Calculated properties

r2SCAN+rVV10 predicts that the reaction Ta-O + HF → Ta-F + H-O of one molecule with one Ta-O bond in amorphous Ta2O5 (at one 2.01 Å bond picked for a low transition state, with the attacked Ta bonded to 5 O, and the leaving O to 3 Ta at angles of 100° and 141° to the bond, with the molecule beside it, before it reacts) (remark: a learned potential made the glass) has a Bader charge on Ta at the site of attack of 2.97 e, a Bader effective charge of the departing O atom of -1.25 e, an AIM charge on the fluorine atom from the reactant molecule of -0.80 e and a Bader charge on the transferred H atom of 0.75 e.